DFT results

## monoclinic SrGeSe₃ (space group #12)
GGA-PBEsol results
calculated minimum direct band gap: 1.054 eV

## La5AgPb3 (space group P63/mcm)
GGA-PBEsol results
incompressibility: 51 GPa